We ran PET-OMat-S (machine-learned potential) on a 2D form of BP (#194) (1 layer) (remark: doubtful: it includes the strain energy of another functional's geometry) and found that its formation energy is -0.04 eV/atom.